Simulation summary

| Crystal | Space group | System | Method | Remark | Result |
|---|---|---|---|---|---|
| Ag2BeSiSe4 | #82 | - | AMSET (on HSE06's bands) | - | electron mobility in the photodiode 304.6 cm²/Vs; mobility μ_p of holes in the photodiode material 31.4 cm²/Vs |
| TbNi2Ir3 | #191 | (21-32)-oriented surface, no spin | DFT (r2SCAN) | - | surface energy σ 2.3 J/m² |
| Sm3WO6Cl3 | #176 | - | PBE0 | - | ΔE_f -3.0 eV per atom |
| silver subfluoride (Ag2F) | P-3m1 | (0001) surface | DFT (r2SCAN) | - | work function Φ 6.6 eV |
| Ca2HfO4 | Pbam | - | r2SCAN0 | without LO-TO splitting | top zone-centre optical mode 687 1/cm |
| Sr2IrO5 | #62 | - | DFT (r2SCAN) | - | density 6.87 g cm⁻³; energy above the lowest-energy combination of other phases 2 meV/atom; cohesive energy per atom 5.18 eV per atom |
| Ag2GaAlTe4 | #82 | - | DFT (r2SCAN) | - | bulk elastic modulus 47 GPa |
| CsGeTaS5 | #2 | - | Meep, on r2SCAN with the gap of HSE06 | - | flat-lens zone efficiency at λ = 532 nm 18.9 % |